Formula & Space group & Case & Method & Remark & Average distance between the defect C atom and 2 neighboring O atoms [angstrom] \\
\hline
baddeleyite (ZrO$_{2}$) & - & C substituting for O paired with Mg substituting for Zr (C$_{O}$–Mg$_{Zr}$), charge +4, at a 3-fold site of O, C1 symmetry & RPBE at r2SCAN's lattice & - & 1.276 \\
alpha-quartz SiO$_{2}$ & No. 154 & C substituting for Si paired with the K interstitial (C$_{Si}$–K$_{i}$), charge +1, C1 symmetry & RPBE at r2SCAN's lattice & may depend on the cell's size and k-points & 1.370 \\